Calculated properties

TaWS3Te (P3m1), Cr_{W}, on 1 of 4 sublattice sites
functional: rev-vdW-DF2
remark: doubtful
mean density of states in a window of roughly ±0.4 eV centred on E_F: 0.386 states/eV per atom